Simulation summary

Within PBE+D3(BJ), Nb_Sn in MoSnS₂Se₂ (space group P3m1) (substituted fraction x = 1/4) is found to have a substitution energy of -2.38 eV.
Within vdW-DF2, Fe_Mo in ordered NbW₀.₅Mo₀.₅S₄ (space group Pmm2) (substituted fraction x = 1/4) (remark: doubtful: it includes the strain energy of another functional's geometry) is found to have a substitution energy of 1.53 eV.